Simulation summary

Crystal & Space group & System & Method & Result \\
\hline
α-MnS & Fm-3m & - & r²SCAN+rVV10 & magnetic moment 0.00 μB per atom \\
magnesium tetraphosphide & P2$_1$/c & - & r2SCAN & mean mass of the heavier carrier 0.50 mₑ \\
YNaSe$_2$ & R-3m & - & r²SCAN+rVV10 & volume 25.2 Å³ per atom \\
ZnBa$_2$Br$_6$ & R-3 & - & r2SCAN & magnetic moment 0.00 μB per atom \\
TaHfB$_4$ & P6/mmm & - & r²SCAN, from the optical spectrum & plasma energy of the free electrons 7.43 eV \\
LiPbSb & F-43m & - & r2SCAN & magnetic moment 0.00 μB per atom \\
SnPb$_3$S$_3$I$_2$ & P3m1 & - & HSE06 & calculated least direct gap 1.17 eV \\
PbZrAs$_2$O$_8$ & I-4 & temperature: 300 & Boltzmann equation in PET-MAD (on a structure that the potential relaxed and DFT didn't) & mean lattice thermal conductivity at 300 K by the Boltzmann equation in a learned potential 2.30 W/(m K); lattice thermal conductivity in its best direction at 300 K by the Boltzmann equation in a learned potential 2.80 W/(m K); lattice thermal conductivity in its worst direction at 300 K by the Boltzmann equation in a learned potential 1.40 W/(m K); ratio of the best direction's lattice thermal conductivity to the worst's at 300 K by the Boltzmann equation in a learned potential 2.04; mean lattice thermal conductivity with one isotope of each element at 300 K by the Boltzmann equation in a learned potential 2.30 W/(m K); mean width of the phonons, as a share of their frequency, at 300 K by the Boltzmann equation in a learned potential 2.6 % \\